Calculations on vacancy-assisted Au migration in TaB$_{2}$ (tantalum diboride) [P6/mmm, no. 191] (Ta-site substitutional–vacancy pair, vacancy also on the Ta site) with optB86b-vdW on r2SCAN geometries (remark: not checked against measurements) yield a solute–vacancy binding energy (positive = attractive) of 1.04 eV.

With HSE06 ΔSCF on r2SCAN geometries, we obtain for an O atom (neighbours In at 2.08 Å (which has 4 O), In at 2.10 Å (6 O), In at 2.15 Å (5 O); 2.6 Å from the defect) at an O vacancy holding two H (charge 0; as two H on metals; the missing O was bonded to 2 In and 2 Ga; nearest metals Ga at 2.2 Å, In at 2.3 Å, In at 2.4 Å, Ga at 2.5 Å and In at 3.4 Å) in In-Ga-Zn oxide (amorphous, 2:3:1 metal atomic ratio) (remark: not checked against measurements; a learned potential made the glass) a XPS chemical shift ΔE$_{b}$ of the O 1s level relative to its mean in the defect-free film of -1.16 eV.